Calculated properties

- hydrogenated amorphous SiCN with 21 atomic percent hydrogen (simulated as Si46N32C26H28), reaction Si-N + H2O → Si-OH + H-N of one molecule with one Si-N bond, one representative bond, length 1.79 Å, reacting Si center with 3 N and 1 C neighbors, departing N with 3 Si at 116° and 120° relative to the bond: r2SCAN+rVV10 (remark: the glass is a bond-switching model; this glass's gap and easiest reactions may be those of defects; the attacked bond doesn't fully break; a higher saddle may lie on the way) ZPE correction to the barrier measured from the separated reactants (free gas and empty glass) 0.00 eV
- anatase (TiO2)_8 containing 1 substitutional Zr at Ti positions, (001) film, 0% epitaxial strain, P-42m phase, ideal anatase axes, a ≤ b: DFT (PBEsol) (remark: not checked against measurements) unit-cell dimension a 3.796 Å, lattice parameter b 3.796 Å, c lattice parameter 9.721 Å, volume per f.u. 35.01 Å³
- the reaction Ru(acac)3* → Ru(CH3C(O)CHC(CH2)O)(acac)2* + H* on Ru(0001) precovered with 5.7 NH per nm², 1.59 nm² cell, acac: acetylacetonate: optB88-vdW//rev-vdW-DF2 (remark: the same calculation in rev-vdW-DF2 missed its lab check on clean surfaces' barriers) Ea,app (from the gas-phase reactant) -1.82 eV, ETS(covered) − ETS(clean), both relative to the gas phase 1.07 eV
- Ru3LuB2 (P6/mmm), r2SCAN-optimized geometry: PBEsol + Boltzmann transport with a constant mean free path (remark: the same calculation in r2SCAN missed its lab check) apparent carrier concentration from the magnitude of the mean Hall coefficient at 295 K 8.88 ×10²² cm⁻³, 295 K Hall mobility per nm of MFP 0.620 cm²/(V s)
- gas-phase dissociative ionization e⁻ + i-Si4H10 → SiH(SiH3)2⁺ + SiH3 + 2 e⁻: B2GP-PLYP-D3(BJ)//ωB97X-D3(BJ) (remark: not checked against measurements) thermochemical threshold at 0 K 10.42 eV
- elementary step CH2C(O)CC(CH)O* + * → CH2C(O)CCO* + CH* on Ir(211): harmonic transition-state theory on rev-vdW-DF2 (remark: this method missed its lab check on barriers) log10(kf/s⁻¹) at 200 °C 0.4, log10(kf/s⁻¹) at 300 °C 2.8, log10(kf/s⁻¹) at 400 °C 4.5, log10 of the reverse reaction rate per site in s⁻¹ at unit coverages and 300 °C 0.9
- gas-phase reaction CH3CH2OH + Si(CH3)(OSiH3)3 → CH4 + Si(OSiH3)3(OCH2CH3), second reactant: a molecular model of a methyl; surface modeled: a low-k organosilicate: PBE0-D3(BJ)//ωB97X-D3(BJ) (remark: not checked against measurements) activation enthalpy at 298 K relative to the separated reactants on the singlet surface 153.3 kJ/mol
- gaseous In(CF3)2, name: bis(trifluoromethyl)indium: ωB97M-V//ωB97X-D3(BJ) In 5p component of the MO emptied upon vertical ionization 34 %, In 5s component of the MO emptied upon vertical ionization 29 %, C 2p component of the MO emptied upon vertical ionization 11 %, F 2p component of the MO emptied upon vertical ionization 10 %, C 2s component of the MO emptied upon vertical ionization 8 %, weight of the vertical-ionisation hole orbital outside the span of the occupied free-atom shells 8 %
- substitutional defect Br_S in an unsupported 2H-WS2 sheet one monolayer thick: r2SCAN+rVV10 + SOC (remark: such values missed their lab check) (+/0) charge transition level above the VBM 1.03 eV, (+/0) charge transition level below the CBM 0.68 eV, (+1/0) transition level referenced to vacuum -4.69 eV, (0/-) charge transition level above the VBM 1.89 eV, (0/-) charge transition level below the CBM -0.18 eV, (0/-1) transition level referenced to vacuum -3.83 eV
- silicon, interstitial Os atom (Os_i), charge -1, spin 1/2, about D2d symmetry, nucleus: Si with 4 Si at 2.30 to 2.39 Å and 1 Os at 2.46 Å, 2.46 Å from the atom with the most spin, mean of 4 alike: r2SCAN on HSE06 geometries (remark: the isotropic part lacks core polarization) ²⁹Si Fermi contact term -21.4 MHz, silicon-29 dipolar hyperfine coupling constant (A∥ − A_iso)/2 -10.1 MHz
- amorphous HfO2 film surface with an areal OH density of 6.7/nm², reaction Mo(C6H6)2 → Mo(C6H6)* + C6H6, 1.19 nm² supercell: HSE06-D3(BJ)//r2SCAN+rVV10 (remark: not checked against measurements; a structure isn't fully relaxed; its electronic state is in doubt; one patch of a glass that a learned potential made) overall energy change of reaction from isolated reactants to isolated products 0.68 eV
- indium phosphide, As-for-In substitution (As_In), using elemental reference phases for the atomic chemical potentials: rev-vdW-DF2 with HSE06 band edges (remark: not checked against measurements) formation energy ΔEf with the Fermi level at the center of the bandgap 1.77 eV, most stable charge state with the Fermi level at midgap 1 e
- supported Mo5 cluster on SiO2(101) in the α-cristobalite phase (NH2 density 4.9 nm⁻²), lowest-energy isomer identified, without surface reaction: DFT (PBEsol) (remark: the same calculation in r2SCAN+rVV10 missed its lab check; may include a change of the surface itself; rests on an intact structure that is metastable against reacting with the surface; the surface is metastable, as it has a lower form) binding energy per atom relative to isolated adatoms (positive = bound) 3.56 eV, E_(N−1) + E1 − EN (adsorbed clusters and isolated adatom) 4.39 eV, excess energy per atom relative to the bulk metal 3.15 eV, average energy per atom needed to remove all atoms of the cluster from the surface to vacuum as free atoms 3.97 eV, energy to split into supported clusters of 3 and 2 atoms 4.15 eV
- the gas-phase protolysis Al(CH3)2Cl + HI → Al(CH3)ClI + CH4: r2SCAN-D4//ωB97X-D3(BJ) reaction enthalpy ΔHr (298 K) -146.5 kJ/mol
- WH2Cp2 adsorbed on W(110): RPBE//rev-vdW-DF2 (remark: the same calculation in rev-vdW-DF2 missed its lab check; some starts fell apart, so it may be short-lived) adsorption energy ΔE_ads (exothermic negative) -2.82 eV, formation energy referenced to solid W and gas-phase CH4 and H2 10.68 eV
- one K atom on free-standing monolayer h-BN with a 21.8° tilt boundary of pentagons and heptagons, with N-N bonds: RPBE on r2SCAN+rVV10 geometries (remark: not checked against measurements) Eb(top→bottom) through the sheet, referenced to the landing site 6.77 eV, Ea for penetration of the sheet from below, from the landing site 6.84 eV, Eb for penetration through the sheet, from the most stable site 7.01 eV
- RuH2(PF3)3⁺ (rearranged structure) + PF3⁻ ion-pair channel of electron collisions with RuH2(PF3)4 in the gas phase: ωB97M-V//ωB97X-D3(BJ) (remark: not checked against measurements) thermochemical threshold at 0 K 10.29 eV
- amorphous In-Ga-Zn-O (In:Ga:Zn = 2:1:1), Zn atom (neighbours O at 1.96, 1.97, 2.01 and 2.05 Å; nearest metal Ga at 2.91 Å; 2.12 Å from the defect) at an O vacancy (charge +2; the missing O was bonded to 2 In and 2 Zn; nearest metals Zn at 1.8 Å, Zn at 2.1 Å, In at 2.3 Å, In at 2.7 Å and Ga at 3.3 Å): LAK on r2SCAN geometries (remark: such values missed their lab check; a learned potential made the glass; includes a lasting rearrangement of the glass) ⁶⁷Zn quadrupolar coupling constant C_Q 17.9 MHz, electric field gradient asymmetry parameter 0.42
- a-Si3N4 surface bearing 4.3 NH2 groups and 4.3 NH groups per nm², reaction N-H* + MoO2Cl2 → N-MoO2Cl* + HCl at a full inhibitor layer of methanesulfonic acid (bound by MeSO3H + NH2* → CH3SO3* + NH3; 3.4 per nm²), less one molecule per cell,, 1.16 nm² supercell: r2SCAN+rVV10 (remark: one patch of a glass that a learned potential made; the slab has a lower form) reacting Mo–N bond distance at the saddle point 2.04 Å, reacting N–H bond distance at the saddle point 1.49 Å, reacting Mo–Cl bond distance at the saddle point 2.73 Å, reacting H–Cl bond distance at the saddle point 1.44 Å
- *AlH(CH3)F → *AlHF + *CH3 on the Al-terminated (100) facet of RuAl: harmonic transition-state theory on r2SCAN+rVV10//rev-vdW-DF2 (remark: the same calculation in rev-vdW-DF2 missed its lab check on barriers) log10(kf/s⁻¹) at 200 °C -3.9, log10(kf/s⁻¹) at 300 °C -1.0, log10(kf/s⁻¹) at 400 °C 1.1, log10 of the reverse reaction rate per site in s⁻¹ at unit coverages and 300 °C 6.7, reactive sticking coefficient at 300 °C (log10) 0.0
- gaseous CH2FCH=CH2⁻, doublet, in loosely held pieces, anion of: 3-fluoropropene: ωB97X-D3(BJ) (remark: the ion is at best metastable) C-H distance (min.) 1.087 Å, shortest C-C distance 1.385 Å, C-F distance (min.) 2.999 Å
- isolated Al⁰–Pd⁰ atom pair, lowest electronic state found, relative to the separated-atom limit: scalar-relativistic MP2 (remark: not checked against measurements) interaction potential at an internuclear distance of 1.8 Å -1.481 eV, interaction potential at an internuclear distance of 2 Å -2.834 eV
- bare Co(0001), reaction Ta(NMe2)5 → Ta(NMe2)4* + NMe2* (Ta(NMe2)5 = pentakis(dimethylamido)tantalum), 0.84 nm² cell: RPBE//r2SCAN+rVV10 (remark: not checked against measurements) reaction energy from the separated reactants to the adsorbed products, with the surface annealed 1.75 eV
- isolated Be⁰–Sc⁰ atom pair, in the lowest electronic state located: scalar-relativistic r2SCAN ΔE from the lowest to the next-lowest electronic configuration found at R = 0.1 Å 0.59 eV, ΔE from the lowest to the next-lowest electronic configuration found at R = 0.125 Å 0.60 eV, ΔE from the lowest to the next-lowest electronic configuration found at R = 0.6 Å 0.68 eV, ΔE from the lowest to the next-lowest electronic configuration found at R = 0.9 Å 0.98 eV, ΔE from the lowest to the next-lowest electronic configuration found at R = 1 Å 0.77 eV, ΔE from the lowest to the next-lowest electronic configuration found at R = 1.1 Å 0.64 eV
- P42/nmc tetragonal ZrO2, La on 12.5% of cation sites, compensating O vacancies on 3.12% of O sites, coherent with the (111) plane of the polar phase at -2% biaxial strain, in its own most stable orientation, one SQS supercell (Zr28La4O62): HSE06 on r2SCAN+rVV10 geometries (remark: not checked against measurements; the tetragonal cell is distorted, and is tetragonal only on average) calculated electronic band gap (counting any defect levels) 5.5 eV
- titanium carbide(311) surface (Fm-3m), 15.7 Å slab, cut between atomic planes 0.65 Å apart, with C outermost on one side and Ti on the other, reconstructed in a cell of 5.30 × 6.12 Å at 107°, on the side cut with Ti outermost, for the C atom 0.44 Å below the outermost atom: r2SCAN meta-GGA (remark: may depend on the slab's thickness; r2SCAN probably overstates the clean faces' magnetism) Bader effective charge Q -1.83 e, closest C-Ti contact 2.03 Å, local magnetic moment 0.04 Bohr magnetons
- Zn/Ti co-substituted wurtzite AlN with cation-site fractions of 4.17% Zn and 4.17% Ti, stress-free, Al44Zn2Ti2N48 SQS supercell, one configuration: r2SCAN+rVV10 average Born dynamical charge of N transverse to the c axis -2.56 e, average Born effective charge of N along the c axis -2.73 e
- Rh(111) substrate with a pseudomorphic Ti coating, 1 ML: r2SCAN+rVV10 (remark: the slab's magnetism may be an artefact) Φ 4.38 eV, d_min between first-ML atoms and substrate Rh 2.64 Å, mean Bader charge per first-layer atom 0.49 e, unsigned Hirshfeld spin moment per atom in the outermost layer 1.26 Bohr magnetons, d-band center (εd) of the topmost layer relative to EF 1.32 eV
- low-density amorphous structure of InGaZnO4 at 4.75 grams per cubic centimetre, O atom (bonded to 1 Ga and 2 Zn at 1.81 to 1.98 Å), quenched sample no. 1, free of defects: HSE06 on r2SCAN geometries (remark: such values missed their lab check; a learned potential made the glass) ¹⁷O quadrupole coupling constant (C_Q) 5.37 MHz
- CH3O adsorbed on N/Ti-terminated TiN(100): rev-vdW-DF2 (remark: this method missed its lab check) formation energy relative to CH4(g), H2O(g) and H2(g) -0.02 eV
- a-In-Zn-O (In:Zn = 1:5) containing an Cl_i defect, site average, EF at the conduction-band edge, referenced to ½Cl2: r2SCAN meta-GGA (remark: a learned potential made the glass; not checked against measurements) formation energy at charge -1 -0.83 eV
- GaAs(110) (clean surface), surface As atom (bonded to 3 Ga, and to Hf of the adsorbate; 0.3 Å below the adsorbate-free surface's top heavy atom; one of 2 alike) beside the adsorbed product of the step Hf(NMe2)4 → Hf(NMe2)3* + NMe2*, adsorbate coverage of 0.74 per nm²: r2SCAN ΔSCF on r2SCAN+rVV10 geometries (remark: its lab check passed, but had no case like this; its calibration, in a metal, may not carry over; the product may have lower forms) As 3d5/2 core-level binding energy (CLBE, from the surface's pre-adsorption vacuum level, aligned to one measured peak) 45.65 eV